monoclinic InPd₄Pt₂(001) slab [C2/m, no. 12], 12.5-Å-thick slab by WC -> work function 5.3 eV
6H-BaFeO3 [P63/mmc], La substituting for Ba (site 2 of 2), 1 in 6 by MS-PBEl -> density of states within about 0.4 eV of the Fermi level 0.226 states/eV per atom, spin polarisation near the Fermi level -97.93 %, net spin moment of the cell 19 μB, largest spin moment on one atom 3.858 μB
tetragonal IrPtBaGe₂ [I4̄m2, no. 119], neutral barium vacancy (VBa), 25-atom supercell, referenced to the pure elements by r2SCAN -> defect formation energy 2.6 eV
tetragonal SnIr₂U₂(100) slab [P4/mbm, no. 127], 3.8-Å-thick slab by PBEsol -> density of states within about 0.2 eV of the Fermi level 2.080 states/eV per atom, spin polarisation near the Fermi level 55.65 %, largest spin moment on one atom 1.500 μB
TiWO₄, thin (110)-oriented layer, approximately 7 Å in thickness, {100}-oriented with respect to the parent tetragonal axes by optPBE-vdW -> calculated band gap 0.0 eV
tetragonal SnGa₆ [P4/nbm, no. 125] by r2SCAN (remark: doubtful) -> density of states within about 0.4 eV of the Fermi level 0.364 states/eV per atom
K2PbSnAs2 [P3m1], (11-20) surface, 6.3 Å film by rev-vdW-DF2 -> calculated smallest direct gap 0.659 eV
rhombohedral LaKSSe(112̄0) slab [R3m, no. 160], 8.6-Å-thick slab by PBEsol -> electron affinity 2.1 eV
Chevrel-phase Mo₃Te₄, substitutional boron on the tellurium site (BTe) (3-fold site), site fraction 1/16 by r2SCAN+SOC -> substitution energy 3.0 eV
Ga6AlAs7 [R3], neutral As vacancy (site 1 of 3), 42-atom cell by PBEsol (remark: doubtful) -> calculated widest gap near the Fermi level 0.446 eV
hexagonal Ga₂Mo₂C [P6₃/mmc, no. 194], substitutional aluminum on the molybdenum site (AlMo), with 25% aluminum by r2SCAN -> density of states within about 0.4 eV of the Fermi level 0.360 states/eV per atom
tetragonal Co₂Mo₂W(110) slab [I4mm, no. 107], 4.4-Å-thick slab by HSE06 (remark: doubtful: it includes the strain energy of another functional's geometry) -> surface energy 3.0 J/m2
trigonal PdCa₂ [P31m, no. 157], substitutional silver on the palladium site (AgPd) (site 2 of 2), site fraction 1/9 by HSE06 -> density of states within about 0.4 eV of the Fermi level 0.438 states/eV per atom
monoclinic Al₈Ni₃ [C2/m, no. 12], substitutional copper on the nickel site (CuNi) (next to 12 Al), site fraction 1/9 by PBEsol -> substitution energy 0.8 eV
Sc3Pd2Zn, (110) film, about 9 Å thick, with Au for the outermost Pd by HSE06 -> calculated band gap 0.0 eV
tetragonal Al₄Ca [I4/mmm, no. 139] by r2SCAN -> lattice constant a 4.331 Å, lattice constant c 11.20 Å, density 2.340 g/cm³, mean distance to the nearest neighbour 2.742 Å, shortest distance between two atoms 2.549 Å; vs measured: a = 4.35, c = 11.07 Å (D1_3); Al4Ca (phase not stated): density 2.33 g/cm³ (X-ray density)
ramsdellite TiO2 [Pnma], (100) surface, 4.7 Å film by r2SCAN -> mean distance to the nearest neighbour 1.822 Å, distance between the film's outermost nuclei 4.091 Å, shortest distance between two atoms 1.813 Å
orthorhombic HgCaSrP₂(110) slab [Cmc2₁, no. 36], 12.3-Å-thick slab by sX-LDA -> ionization energy 3.4 eV
Mg8Cu5AuGe2 [C2/m] by PBEsol -> density of states within about 0.4 eV of the Fermi level 0.287 states/eV per atom, energy of mixing from Mg4Au3Ge and Mg4Cu3Ge in the R-3m structure -6.409 meV/atom
cubic TaTlRa₂O₆ [Fm3̄m, no. 225], substitutional zinc on the thallium site (ZnTl), site fraction 1/4 by PBEsol+U (remark: doubtful: the moment doesn't fit the electron count, so bands are partly filled on this k-mesh) -> net spin moment of the cell 0.828 μB, largest spin moment on one atom 0.054 μB
rhombohedral Ga₄InN₂As₃(112̄0) slab [R3m, no. 160], 5.6-Å-thick slab by HSEsol (remark: doubtful: it includes the strain energy of another functional's geometry) -> surface energy 0.4 J/m2
CdBiS2Cl [C2/m], (110) surface, 11.3 Å film by HSE06 -> surface energy 0.3 J/m2
cubic cesium hexabromotungstate(IV) [Fm3̄m, no. 225] by PBEsol -> density of states within about 0.2 eV of the Fermi level 1.218 states/eV per atom
V2TiO5 [Cmcm], (010) surface, 9.6 Å film by HSE06 -> calculated band gap 2.1 eV